Computed values

Calculations on LaCuSb2O5 in Pc with r²SCAN+rVV10 yield a formation energy of -1.88 eV per atom.

With r²SCAN, we obtain for tetragonal CdBeO2 in I-42d a magnetic moment of 0.00 μB per atom.